According to r²SCAN+rVV10, neutral antisite indium on the aluminum sublattice (site 4 of 5) in trigonal InAl₅As₆ [P3m1] (48-atom supercell, referenced to the pure elements) (remark: doubtful: it includes the strain energy of another functional's geometry) has a ΔEf of 0.53 eV.
At the PBE+D3(BJ) level, a (112̄0) slab of rhombohedral Ag₂ClBr [R3̄m] (film 7.9 angstroms in thickness) shows a theoretical Eg^dir of 1.290 eV.
When MgO (Fm-3m) is measured, the surface energy is 1.2 J/m² ((001) face, extrapolated to 0 K, cleavage or contact angle). At the r²SCAN level, a (001) slab of cubic MgO (magnesium monoxide) [Pm3̄n] (film 3.8 angstroms in thickness) (remark: doubtful: it includes the strain energy of another functional's geometry) shows a γ_surf of 2.51 J m-2.
At the SevenNet-l3i5 (machine-learned potential) level, a neutral missing niobium atom in hexagonal NbMoN₂ [P6̄m2] (36-atom supercell, referenced to the pure elements) shows a ΔEf of 0.14 eV.